Nd2O2Te in I4/mmm
functional: hybrid DFT (HSE06)
remark: 4f levels left out
calculated minimum direct energy gap: 2.97 eV
bandgap calculated with spin–orbit coupling (SOC): 2.15 eV